Calculated properties

transition-state theory on rev-vdW-DF2//r2SCAN+rVV10 run on amorphous Si3N4, surface groups: 4.3 NH2/nm² + 4.3 NH/nm², RuO4 adsorbed on a full inhibitor layer of trichloro(propyl)silane (bound by Si(nPr)Cl3 + H* → SiC3H7Cl2* + HCl; 2.6 per nm²), 1.16 nm² cell (remark: not checked against measurements; one patch of a glass that a learned potential made; the slab has a lower form; with estimated vibrations) finished: log10 k_des (k_des in s⁻¹) for desorption of the intact molecule at 150 °C = 12.5
transition-state theory on r2SCAN+rVV10 run on methyl-terminated amorphous SiO2 with residual OH (2.8 Si-CH3 and 1.4 OH per nm²), a model of SiOCH, MoCl5 adsorbed on a full inhibitor layer of (dimethylamino)trimethylsilane (bound by SiMe3(NMe2) + H* → SiC3H9* + C2H7N; 0.7 per nm²), 1.45 nm² cell (remark: not checked against measurements; one patch of a glass that a learned potential made; the slab may have a lower form; with estimated vibrations) finished: log10 k_des (k_des in s⁻¹) for desorption of the intact molecule at 250 °C = 12.6
transition-state theory on rev-vdW-DF2//r2SCAN+rVV10 run on amorphous HfO2 with 6.7 OH per 100 Å² of surface, inhibitor layer of pyridine (bound by pyridine → pyridine*), 1.19 nm² cell, 0.8 molecules per nm² (remark: r2SCAN+rVV10 missed its lab check on layers' densities and losses; one patch of a glass that a learned potential made; this layer may not form) finished: log10 k_des (k_des in s⁻¹) for desorption of the intact molecule at 150 °C = 4.3, log10 k_des (k_des in s⁻¹) for desorption of the intact molecule at 250 °C = 6.8, log10 k_des (k_des in s⁻¹) for desorption of the intact molecule at 350 °C = 8.4, log10 k_des (k_des in s⁻¹) for desorption of the intact molecule at 450 °C = 9.6
transition-state theory on HSE06-D3(BJ)//r2SCAN+rVV10 run on hydroxylated monoclinic ZrO2(-111), with 4.5 bridging OH per nm², MoCl5 adsorbed on a full inhibitor layer of (dimethylamino)trimethylsilane (bound by SiMe3(NMe2) + H* → SiC3H9* + C2H7N; 3.0 per nm²), 1.33 nm² cell (remark: not checked against measurements; with estimated vibrations) finished: log10 k_des (k_des in s⁻¹) for desorption of the intact molecule at 250 °C = 12.6
transition-state theory on optB88-vdW//r2SCAN+rVV10 run on bare Cu(111), tetrakis(ethylmethylamido)hafnium adsorbed on a full inhibitor layer of butylphosphonic acid (bound by BuPO3H2 → PC4H10O3* + ½ H2; 5.4 per nm²), less one molecule per cell,, 1.48 nm² cell (remark: not checked against measurements; the reference layer relaxed to a lower form; with estimated vibrations) finished: log10 k_des (k_des in s⁻¹) for desorption of the intact molecule at 150 °C = 11.5
transition-state theory on rev-vdW-DF2//r2SCAN+rVV10 run on clean W(110) surface, bis(tert-butylimido)bis(dimethylamido)molybdenum adsorbed on a full inhibitor layer of 3-hexyne (bound by hexyne → C6H9* + ½ H2; 3.4 per nm²), less one molecule per cell,, 1.48 nm² cell (remark: not checked against measurements; with estimated vibrations) finished: log10 k_des (k_des in s⁻¹) for desorption of the intact molecule at 150 °C = 11.8
transition-state theory on r2SCAN+rVV10 run on amorphous Al2O3 with 7.2 OH per 100 Å² of surface, MoO2Cl2 adsorbed on a full inhibitor layer of chlorotrimethylsilane (bound by SiMe3Cl + H* → SiC3H9* + HCl; 2.7 per nm²), 1.11 nm² cell (remark: not checked against measurements; one patch of a glass that a learned potential made; the slab has a lower form; with estimated vibrations) finished: log10 k_des (k_des in s⁻¹) for desorption of the intact molecule at 250 °C = 12.4
transition-state theory on r2SCAN+rVV10 run on clean Ru(0001) surface, HfCl4 adsorbed on a full inhibitor layer of butanethiol (bound by BuSH → C4H9S* + ½ H2; 5.7 per nm²), less one molecule per cell,, 1.57 nm² cell (remark: not checked against measurements; with estimated vibrations) finished: log10 k_des (k_des in s⁻¹) for desorption of the intact molecule at 150 °C = 12.7
transition-state theory on r2SCAN+rVV10 run on amorphous Ta2O5 with 4.7 OH per 100 Å² of surface, full inhibitor layer of pyridine (bound by pyridine → pyridine*), 1.27 nm² cell, 1.6 molecules per nm² (remark: this method missed its lab check on layers' densities and losses; one more molecule would fit; one patch of a glass that a learned potential made; the slab has a lower form) finished: log10 k_des (k_des in s⁻¹) for desorption of the intact molecule at 150 °C = 3.0, log10 k_des (k_des in s⁻¹) for desorption of the intact molecule at 250 °C = 5.7, log10 k_des (k_des in s⁻¹) for desorption of the intact molecule at 350 °C = 7.5, log10 k_des (k_des in s⁻¹) for desorption of the intact molecule at 450 °C = 8.8
transition-state theory on rev-vdW-DF2//r2SCAN+rVV10 run on (2×1)-reconstructed Si(100) with each dimer capped by one OH and one H (OH groups all on the same side of the row), MoO2Cl2 adsorbed on a full inhibitor layer of (dimethylamino)trimethylsilane (bound by SiMe3(NMe2) + H* → SiC3H9* + C2H7N; 3.4 per nm²), less one molecule per cell,, 1.18 nm² cell (remark: not checked against measurements; with estimated vibrations) finished: log10 k_des (k_des in s⁻¹) for desorption of the intact molecule at 250 °C = 11.9
transition-state theory on r2SCAN+rVV10 run on clean Mo(110) surface, bis(tert-butylimido)bis(dimethylamido)molybdenum adsorbed on a full inhibitor layer of ethanol (bound by EtOH → C2H5O* + ½ H2; 5.9 per nm²), 1.54 nm² cell (remark: not checked against measurements; with estimated vibrations) finished: log10 k_des (k_des in s⁻¹) for desorption of the intact molecule at 150 °C = 11.9
transition-state theory on optB88-vdW//r2SCAN+rVV10 run on clean TiN(100), tetrakis(dimethylamido)hafnium adsorbed on a full inhibitor layer of pyridine (bound by pyridine → C5H4N* + ½ H2; 4.5 per nm²), less one molecule per cell,, 1.78 nm² cell (remark: not checked against measurements; its electronic state is in doubt; with estimated vibrations) finished: log10 k_des (k_des in s⁻¹) for desorption of the intact molecule at 150 °C = 10.0, log10 k_des (k_des in s⁻¹) for desorption of the intact molecule at 250 °C = 11.8, log10 k_des (k_des in s⁻¹) for desorption of the intact molecule at 350 °C = 12.9
transition-state theory on optB88-vdW//r2SCAN+rVV10 run on (2×1)-reconstructed Si0.5Ge0.5(100) with each dimer atom capped by one Cl, PCl3 adsorbed, 1.22 nm² cell (remark: not checked against measurements; one random arrangement of the alloy) finished: log10 k_des (k_des in s⁻¹) for desorption of the intact molecule at 150 °C = 12.5
transition-state theory on HSE06-D3(BJ)//r2SCAN+rVV10 run on amorphous TiO2 with 4.1 OH per nm², carrying the product of O-H* + MoF6 → O-MoF5* + HF (with that O pulled off the surface in the product's settled form), H2 adsorbed, 1.46 nm² cell (remark: not checked against measurements; one patch of a glass that a learned potential made; the precursor's own reaction is doubtful; the reference surface relaxed to a lower form) finished: log10 k_des (k_des in s⁻¹) for desorption of the intact molecule at 150 °C = 12.1, log10 k_des (k_des in s⁻¹) for desorption of the intact molecule at 250 °C = 12.0, log10 k_des (k_des in s⁻¹) for desorption of the intact molecule at 350 °C = 11.9, log10 k_des (k_des in s⁻¹) for desorption of the intact molecule at 450 °C = 11.8